Computed values

At the GGA-PBEsol level, MnGa4 (Im-3m) (+2.4% biaxial strain in the (001) plane) (remark: doubtful) shows an energy relative to the unstrained structure of 11.80 meV per atom.
At the PET-MAD-S 1.6 (machine-learned potential) level, AsGaInN (P3m1) (+1% [0001] uniaxial strain) shows an energy relative to the unstrained structure of 0.909 meV per atom and a uniaxial stress (+ tensile, − compressive) of 1.573 GPa.
At the GGA-PBE level, O4SiSn (Cmmm) ((100) biaxial strain, ε = -1.6%) shows an energy relative to the unstrained structure of 8.429 meV per atom and an avg. in-plane stress (+ = tension) of -8.332 GPa.
According to PET-OMat-S+D3(BJ) (machine-learned potential), BaSrTi2O6 (R3m) (-1% biaxial strain in the (0001) plane) has an energy relative to the unstrained structure of 2.621 meV per atom and an avg. in-plane stress (+ = tension) of -3.434 GPa.
At the LDA level, Au4BiIn (R3) (+1.5% [0001] uniaxial strain) shows an energy relative to the unstrained structure of 1.121 meV per atom and a uniaxial stress (+ tensile, − compressive) of 1.191 GPa.
At the PET-OMAD-S+D3(BJ) (machine-learned potential) level, S (P3221) ((0001) biaxial strain, ε = +0.75%) shows an energy relative to the unstrained structure of 0.267 meV per atom and an avg. in-plane stress (+ = tension) of 0.278 GPa.
According to GGA-PBE, AgF6TiTl2 (Fm-3m) ((001) biaxial strain, ε = +1.5%) has an energy relative to the unstrained structure of 0.072 meV per atom and an avg. in-plane stress (+ = tension) of 0.459 GPa.
According to PET-OMat-S (machine-learned potential), EuPbTe2 (R-3m) (+1.6% uniaxial strain along [0001]) has an energy relative to the unstrained structure of 0.928 meV per atom and a uniaxial stress (+ tensile, − compressive) of 0.526 GPa.
At the GGA-PBEsol level, SnGeSi12 (R3m) (+1.5% biaxial strain in the (0001) plane, other dimensions held) shows an energy relative to the unstrained structure of 6.009 meV per atom and an avg. in-plane stress (+ = tension) of 2.929 GPa.
According to GFN1-xTB (tight binding), wurtzite GaP ((0001) biaxial strain, ε = +1.5%) has an energy relative to the unstrained structure of 4.790 meV per atom and an avg. in-plane stress (+ = tension) of 2.204 GPa.
According to GGA-PBEsol, tetragonal BaO3Ti (P4mm) ((001) biaxial strain, ε = +2%) has an energy relative to the unstrained structure of 9.032 meV per atom and an avg. in-plane stress (+ = tension) of 5.770 GPa.
According to LDA, I4SSb4Se3 (Pm) (uniaxial strain ∥ [100]: +2%, transverse dimensions constant) (remark: doubtful: it includes the strain energy of another functional's geometry) has an energy relative to the unstrained structure of 3.426 meV per atom.
According to SevenNet-0+D3(BJ) (machine-learned potential), HfO8Ti2Zr (C2/m) ((100) biaxial strain, ε = +0.5%) has an energy relative to the unstrained structure of 0.467 meV per atom and an avg. in-plane stress (+ = tension) of 1.280 GPa.
At the GGA-PBE level, Br12Cs4InNb (R-3m) (+0.8% [11-20] uniaxial strain) shows an energy relative to the unstrained structure of 0.043 meV per atom and a uniaxial stress (+ tensile, − compressive) of 0.066 GPa.
According to PET-OMat-S+D3(BJ) (machine-learned potential), AlInN4Sc2 (R-3m) (+2.4% equibiaxial strain in (0001), other strain components zero) has an energy relative to the unstrained structure of 19.14 meV per atom and an avg. in-plane stress (+ = tension) of 11.28 GPa.
At the PET-MAD-S 1.6 (machine-learned potential) level, NiRu (R-3m) ((0001) biaxial strain, ε = +1.5%) shows an energy relative to the unstrained structure of 9.441 meV per atom and an avg. in-plane stress (+ = tension) of 8.020 GPa.
At the PET-OMat-S (machine-learned potential) level, TaAs (I41md) (+3% biaxial strain in the (110) plane) shows an energy relative to the unstrained structure of 34.98 meV per atom and an avg. in-plane stress (+ = tension) of 10.04 GPa.
At the PET-OMat-S (machine-learned potential) level, Mg5ZnO6 (Cmmm) (-0.5% biaxial strain in the (001) plane) shows an energy relative to the unstrained structure of 0.444 meV per atom and an avg. in-plane stress (+ = tension) of -1.470 GPa.
According to MACE-MPA-0 (machine-learned potential), Hf3NbO8 (P2/m) (+2% [010] uniaxial strain) has an energy relative to the unstrained structure of 4.104 meV per atom and a uniaxial stress (+ tensile, − compressive) of 5.207 GPa.
According to PET-OMat-S (machine-learned potential), chalcopyrite ZnGeAs2 (I-42d) (+1.5% uniaxial strain along [001]) has an energy relative to the unstrained structure of 1.132 meV per atom and a uniaxial stress (+ tensile, − compressive) of 1.029 GPa.
According to PET-OMat-S (machine-learned potential), GeNi6Si (P4/mmm) ((001) biaxial strain, ε = -3.6%) has an energy relative to the unstrained structure of 30.80 meV per atom and an avg. in-plane stress (+ = tension) of -13.19 GPa.
According to SevenNet-l3i5 (machine-learned potential), S4SnTi (Imma) (uniaxial strain ∥ [010]: +1%, transverse dimensions constant) has an energy relative to the unstrained structure of 0.459 meV per atom and a uniaxial stress (+ tensile, − compressive) of 0.638 GPa.
At the PET-OMat-S (machine-learned potential) level, theta-Al2O3 ((001) biaxial strain, ε = +4.5%) shows an energy relative to the unstrained structure of 47.64 meV per atom and an avg. in-plane stress (+ = tension) of 16.82 GPa.
According to GGA-PBEsol, BBe2F2KO3 (R32) (+1.6% [11-20] uniaxial strain) has an energy relative to the unstrained structure of 1.738 meV per atom and a uniaxial stress (+ tensile, − compressive) of 3.108 GPa.